Calculated properties

Q: What does PBE0-D3(BJ)/SMD//B3LYP-D4 with no outer waters and a literature proton hydration energy give for [RhCl(H2O)5]2+ = [RhCl(OH)(H2O)4]+ + H+ (aqueous) (remark: the same calculation in ωB97M-V/SMD missed its lab check; the method's mean absolute error on like measurements is 4.1 log units)?
A: The acidity constant pK_a at 25 °C is -0.2.

Task: estimate the RPBE on r²SCAN geometries result for a Fe interstitial defect in C1 W2 (P-31m) (remark: not checked against measurements).
Answer: Fe defect formation energy (reference: elemental bulk Fe) 3.17 eV